With B3LYP-D4/C-PCM with 12 explicit outer waters, we obtain for [Ni(C4H3O6)(H2O)3]- (solvent: water) (octahedral, triplet, ligand bound by 1 alcohol O and 2 carboxyl O, protonated at alcohol O; ligand, in any protonation state: L-tartrate) a mean bond length from Ni to the ligand's alcohol O of 2.033 Å, a mean Ni–O_carboxyl distance of 2.090 angstrom, a ⟨r(Ni–OH2)⟩ of 2.115 angstrom, a number of solute–outer water hydrogen bonds with the solute as donor of 6 and a count of accepted hydrogen bonds from outer-sphere water of 8.